Calculated properties

| Formula | Functional | Remark | E_m(P_Cu–V_Cu) along [001] [eV] | E_m(P_Cu–V_Cu) along [1-30] [eV] | Activation energy for migration of the P interstitial or interstitialcy along [001] [eV] |
|---|---|---|---|---|---|
| GB diffusion of P in the Σ5 (310)[001] symmetric tilt GB of fcc Cu | r2SCAN meta-GGA | this method missed its lab check | 0.74 | 1.18 | 0.53 |